Within r2SCAN+rVV10, non-crystalline Ge–As–P–Se (11 at.% Ge, 9 at.% As, 12 at.% P and 68 at.% Se) (remark: a learned potential made the glass) is found to have a density of 4.06 g/cm³. non-crystalline Ge–As–Te (32 at.% Ge, 38 at.% As and 30 at.% Te) was studied in r2SCAN+rVV10 (remark: a learned potential made the glass), where its density equals 5.22 g/cm³. Within r²SCAN, a-Zr–Co (65 at.% Zr and 35 at.% Co) (remark: a learned potential made the glass) is found to have a density of 7.201 g/cm³, a mean coordination number of 12.36, an average nearest-neighbor bond length of 2.981 Å and a formation energy of -0.077 eV per atom. non-crystalline Si-Ta-Y-O-N (cation ratio Si:Ta:Y = 60:26:14, N/(N+O) = 0.12) was studied in a learned potential, where its density equals 4.137 g/cm³, its number density equals 68.550 atoms/nm³ and its cation coordination number (average) equals 4.643.